transition-state theory on HSE06-D3(BJ)//r²SCAN+rVV10 predicts that the reaction HfCl4 → HfCl3* + Cl* on amine-functionalized monoclinic HfO2(001) bearing 3.8 bridging NH2 and 3.8 bridging OH groups per square nanometer (at a gas pressure of 10 Pa, in a 1.06 nm² simulation cell) (remark: r2SCAN+rVV10 missed its lab check on sticking probabilities; a lower path may exist; the slab has a lower form; with estimated vibrations) has a log10 of the first-order rate constant for reaction of the adsorbed species, in s⁻¹, at 250 °C of -3.8.